{"compound": "PbTiBa₂O₆", "space_group": "#123", "method": "SCAN", "theoretical bandgap [eV]": 1.05}
{"compound": "W2TiVO8", "space_group": "Immm", "system": "-1.2% biaxial strain in the (001) plane", "method": "DFT-HSE06", "remark": "not the ground state", "theoretical bandgap [eV]": 0.00}
{"compound": "Si3Ge5", "space_group": "Pm", "method": "DFT-r2SCAN", "theoretical bandgap [eV]": 0.50}
{"compound": "LuYSi₂O₇", "space_group": "#12", "method": "DFT-HSE06", "remark": "doubtful", "theoretical bandgap [eV]": 4.76}
{"compound": "IrAu3N", "space_group": "Pm-3m", "system": "on the lattice of IrCu3N", "method": "DFT (LDA)", "theoretical bandgap [eV]": 0.00}
{"compound": "rhombohedral GeSe", "system": "ε_biax = +2% in the (0001) plane, all other strains zero", "method": "DFT-PBEsol", "theoretical bandgap [eV]": 0.33, "observed": "unstrained GeSe (orthorhombic, Pnma): band gap = 1.16 eV"}
{"compound": "Tl₃AsSe₂S", "space_group": "#8", "system": "+1.6% strain along the [001] axis, no transverse cell relaxation", "method": "DFT-PBEsol", "theoretical bandgap [eV]": 0.90}
{"compound": "MgO", "space_group": "#186", "method": "DFT (LDA)", "theoretical bandgap [eV]": 3.54, "observed": "MgO (rock-salt, Fm-3m): band gap = 7.8 eV (approximate)"}